DFT results

amorphous HfO2 with 6.7 OH per nm², reaction O-H* + MoO2Cl2 → O-MoO2Cl* + HCl at a full inhibitor layer of ethanol (bound by EtOH + OH* → C2H5O* + H2O; 5.9 per nm²), 1.19 nm² cell, gas at 10 Pa
functional: transition-state theory on r²SCAN+rVV10
remark: not checked against measurements; a surface atom is drawn up, over an unknown barrier; from a constrained structure, not a true saddle; one patch of a glass that a learned potential made; the true top may be higher; with estimated vibrations
log10 of the prefactor of the reaction from the adsorbed state in s⁻¹ (400 °C): 11.7
log10 of the rate constant of the reaction from the adsorbed state in s⁻¹ (400 °C): 4.8

α-cristobalite SiO2(101) slab with 4.9 Si-H terminations per nm² of surface, reaction Si-H* + MoOCl4 → Si-(MoOCl4·H)*, 1.63 nm² cell, gas at 10 Pa
functional: transition-state theory on r²SCAN+rVV10
remark: this method missed its lab check on sticking probabilities; with estimated vibrations
log10 of the prefactor of the reaction from the adsorbed state in s⁻¹ (250 °C): 12.0
log10 of the rate constant of the reaction from the adsorbed state in s⁻¹ (250 °C): -0.1

bare Ru(0001) slab, reaction Ta(NMe2)5 → Ta(NMe2)4* + NMe2* (Ta(NMe2)5 = pentakis(dimethylamido)tantalum) at a full inhibitor layer of acetylacetone (enol) (bound by Hacac → C5H7O2* + ½ H2; 2.5 per nm²), less one molecule per cell,, 1.57 nm² cell, gas at 10 Pa
functional: transition-state theory on r²SCAN+rVV10
remark: not checked against measurements; with estimated vibrations
log10 of the prefactor of the reaction from the adsorbed state in s⁻¹ (250 °C): 9.0
log10 of the rate constant of the reaction from the adsorbed state in s⁻¹ (250 °C): -16.5

pristine TiN(100), reaction HfCpCl3 → C5H4Cl3Hf* + H* (by C-H scission, with the H going to the surface's N; HfCpCl3 = trichloro(cyclopentadienyl)hafnium), 1.16 nm² cell, gas at 10 Pa
functional: transition-state theory on r²SCAN+rVV10
remark: this method missed its lab check on sticking probabilities; with estimated vibrations
log10 of the prefactor of the reaction from the adsorbed state in s⁻¹ (250 °C): 12.9
log10 of the rate constant of the reaction from the adsorbed state in s⁻¹ (250 °C): 3.8

model native oxide of Cu: Cu2O(100), bridging OH coverage 5.6 per nm², reaction O-[C4H12NSi]* + MoCl5 → O-MoCl4* + [C4H12NSi]Cl at a full inhibitor layer of bis(dimethylamino)dimethylsilane (bound by SiMe2(NMe2)2 + H* → SiC4H12N* + C2H7N; 1.4 per nm²), less one molecule per cell,, 1.43 nm² cell, gas at 10 Pa
functional: transition-state theory on r²SCAN+rVV10
remark: not checked against measurements; with estimated vibrations
log10 of the prefactor of the reaction from the adsorbed state in s⁻¹ (400 °C): 13.5
log10 of the rate constant of the reaction from the adsorbed state in s⁻¹ (400 °C): -6.6

bare W(110) slab, reaction Hf(NMe2)4 → Hf(NMe2)3* + NMe2* (Hf(NMe2)4 = tetrakis(dimethylamido)hafnium) at a full inhibitor layer of benzotriazole (bound by benzotriazole → C6H5N3*; 2.0 per nm²), 1.48 nm² cell, gas at 10 Pa
functional: transition-state theory on r²SCAN+rVV10
remark: not checked against measurements; with estimated vibrations
log10 of the prefactor of the reaction from the adsorbed state in s⁻¹ (250 °C): 8.2
log10 of the rate constant of the reaction from the adsorbed state in s⁻¹ (250 °C): -8.4

amorphous TiO2 with 4.1 OH/nm², reaction Ru(tmm)(CO)3 → Ru(tmm)(CO)2* + CO (Ru(tmm)(CO)3 = tricarbonyl(trimethylenemethane)ruthenium) at a full inhibitor layer of pyridine (bound by pyridine + H* → C5H6N*; 1.4 per nm²), less one molecule per cell,, 1.46 nm² cell, gas at 10 Pa
functional: transition-state theory on r²SCAN+rVV10
remark: not checked against measurements; an unconfirmed saddle; one patch of a glass that a learned potential made; with estimated vibrations
log10 of the prefactor of the reaction from the adsorbed state in s⁻¹ (250 °C): 12.7
log10 of the rate constant of the reaction from the adsorbed state in s⁻¹ (250 °C): -3.9

amorphous Si3N4 film surface with NH2 and NH site densities of 4.3 and 4.3 nm⁻², respectively, reaction HCOOH → O2CH* + H* (by O-H scission, opening one of the surface's Si-N bonds), 1.16 nm² cell, gas at 10 Pa
functional: transition-state theory on r²SCAN+rVV10
remark: this method missed its lab check on sticking probabilities; its edge-sharing tetrahedra may be unusually reactive; one patch of a glass that a learned potential made; the saddle may be that of another motion; the slab has a lower form; with estimated vibrations
log10 of the prefactor of the reaction from the adsorbed state in s⁻¹ (250 °C): 13.5
log10 of the rate constant of the reaction from the adsorbed state in s⁻¹ (250 °C): 9.1

amorphous Al2O3 with 7.2 OH/nm², reaction O-H* + Mo(PhEt)2 → O-Mo(PhEt)(PhEt·H)* (Mo(PhEt)2 = bis(ethylbenzene)molybdenum) at a full inhibitor layer of bis(dimethylamino)dimethylsilane (bound by SiMe2(NMe2)2 + H* → SiC4H12N* + C2H7N; 1.8 per nm²), 1.11 nm² cell, gas at 10 Pa
functional: transition-state theory on r²SCAN+rVV10
remark: not checked against measurements; a spectator ligand has slipped on or left its metal; an unconfirmed saddle; crowded by its periodic images; one patch of a glass that a learned potential made; the slab has a lower form; with estimated vibrations
log10 of the prefactor of the reaction from the adsorbed state in s⁻¹ (250 °C): 12.2
log10 of the rate constant of the reaction from the adsorbed state in s⁻¹ (250 °C): -17.7

bare Cu(111) slab, reaction [C2H5O]* + Ru(EtCp)2 → EtCp* + [C2H5O]Ru(EtCp) (Ru(EtCp)2 = bis(ethylcyclopentadienyl)ruthenium) at a full inhibitor layer of ethanol (bound by EtOH → C2H5O* + ½ H2; 4.7 per nm²), less one molecule per cell,, 1.48 nm² cell, gas at 10 Pa
functional: transition-state theory on r²SCAN+rVV10
remark: not checked against measurements; a lower path may exist; an inhibitor lifts off the surface, over an unknown barrier; from a constrained structure, not a true saddle; with estimated vibrations
log10 of the prefactor of the reaction from the adsorbed state in s⁻¹ (250 °C): 13.9
log10 of the rate constant of the reaction from the adsorbed state in s⁻¹ (250 °C): -9.9

bare Mo(110) slab, reaction MoCp2H2 → C10H11Mo* + H* (by C-H scission; MoCp2H2 = bis(cyclopentadienyl)dihydridomolybdenum), 1.12 nm² cell, gas at 10 Pa
functional: transition-state theory on r²SCAN+rVV10
remark: this method missed its lab check on sticking probabilities; the adsorbed molecule has a nearly broken bond; with estimated vibrations
log10 of the prefactor of the reaction from the adsorbed state in s⁻¹ (250 °C): 13.1
log10 of the rate constant of the reaction from the adsorbed state in s⁻¹ (250 °C): 9.3